MgLa₃ (100) surface (No. 221) by r²SCAN => surface energy per unit area 0.8 J/m2
IrNiNb (103) surface (No. 44), spin-unpolarized by r²SCAN => surface energy per unit area 2.5 J/m2
β-brass (ZnCu) (No. 221), (210) facet by r²SCAN => surface energy per unit area 1.6 J/m2
Pd₃B (100) surface (No. 62) by r²SCAN => surface energy per unit area 1.9 J/m2
Ni₂Lu Laves phase (100) surface (No. 227), alternative slab cut, spin polarization off by r²SCAN => surface energy per unit area 2.0 J/m2
Ta4CoSi (I422), (112) surface, no spin by r²SCAN => surface energy per unit area 2.9 J/m2
MgCu2Si2 (I4/mmm), (103) surface by r²SCAN => surface energy per unit area 1.2 J/m2
AlNbTi₂ (110) surface (No. 139) by r²SCAN => surface energy per unit area 2.2 J/m2
ScMgIn (P3m1), (10-10) surface by r²SCAN => surface energy per unit area 1.1 J/m2
SnCuSc (101̄2) surface (No. 186) by r²SCAN => surface energy per unit area 1.3 J/m2
AlNaGe (001) surface (No. 129) by PBE => surface energy per unit area 0.2 J/m2
δ-Al₃Pd₂ (011̄1) surface by r²SCAN => surface energy per unit area 1.4 J/m2
zinc-blende InSb (F-43m), (100) surface by r²SCAN => surface energy per unit area 0.6 J/m2
RhB (rhodium monoboride) (No. 194), (101̄0) facet by r²SCAN => surface energy per unit area 2.6 J/m2
ZrNbRu2 (Fm-3m), (111) surface by r²SCAN => surface energy per unit area 2.3 J/m2
B2 ZnTi (211) surface by r²SCAN => surface energy per unit area 2.1 J/m2